- monoclinic (P21/c) HfO2 with La on 12.5% of the cation sites and compensating vacancies on 3.12% of the O sites, with the dopants clustered on neighbouring sites, Hf₂₈La₄O₆₂ supercell, zero stress: GGA-PBEsol (remark: not checked against measurements) pseudocubic lattice parameter, shortest axis 5.179 Å, pseudocubic lattice parameter bpc, with apc ≤ bpc ≤ cpc 5.186 Å, largest of the three pseudocubic cell lengths 5.346 Å
- Ru(0001), with a quarter layer of O in hcp hollows (2×2), C atom (in C9H15Pt; bonded to 3 H and Pt; one of 3 alike) of the adsorbed product of the step Pt(MeCp)Me3 → C9H15Pt* + H* (Pt(MeCp)Me3 dissociates at a C-H bond of the ring's methyl), coverage 0.99 per nm²: r2SCAN ΔSCF on r2SCAN+rVV10 geometries (remark: its lab check passed, but had no case like this; the product may have lower forms; a charge-transfer final state, so the main line may lie higher) C 1s binding energy (referenced to the Fermi level, calibrated to one measured line) 284.03 eV
- the gas-phase reaction SnEt → Sn + Et: PBE0-D3(BJ) (remark: spin-orbit coupling is treated only roughly) bond-breaking enthalpy at 298 K 170.7 kJ/mol, ΔS(298 K, 1 bar) for the reaction 115 J/(mol K)
- a-Si₃N₄ with 4.3 NH₂/nm² and 4.3 NH/nm², reaction N-H* + TaCl5 → N-TaCl4* + HCl, slab cell with a surface area of 1.16 nm²: HSE06-D3(BJ)//r2SCAN+rVV10 (remark: not checked against measurements; its edge-sharing tetrahedra may be unusually reactive; one patch of a glass that a learned potential made; the slab has a lower form) reaction energy including product desorption, relative to the separated reactants -1.05 eV
- extra carbon atom in an interstitial position near the SiO₂/SiC(112̄0) boundary (4H polytype), 0.9 Å deep in a-SiO₂ from interface 1, coordination 1 C + 2 Si (q = +2), 1 C + 2 Si (q = -2): HSE (remark: one site in one model; includes a wider rearrangement of the stack; the defect moves or rebonds away from this site; not converged with the cell's size; this method missed its lab check) thermodynamic transition level ε(-1/-2) relative to the 4H-SiC valence band maximum 2.89 eV, -1/-2 transition level below the CBM of 4H-SiC 0.25 eV, -1/-2 CTL referenced to the VBM of amorphous SiO₂ 5.28 eV, trap level (-1/-2) below EC of a-SiO₂ 2.20 eV
- the gas-phase dissociative ionization e⁻ + TaCl2(OMe) → TaCl2⁺ + OCH3 + 2 e⁻: CCSD(T)//ωB97X-D3(BJ) (remark: not checked against measurements) thermochemical threshold at 0 K 12.96 eV
- gas-phase dissociation SnCl3(OEt)⁻ → SnCl2(OEt) + Cl⁻: ωB97M-V//ωB97X-D3(BJ) (remark: not checked against measurements) ΔE_diss(0 K) 2.22 eV
- gaseous SnEt⁻, triplet, anion of: ethyltin: ωB97X-D3(BJ) Sn partial atomic charge (Hirshfeld) -0.60 e, Hirshfeld charge of the ethyl ligand -0.40 e, Hirshfeld spin on Sn 1.82, Hirshfeld spin density on the ethyl group 0.18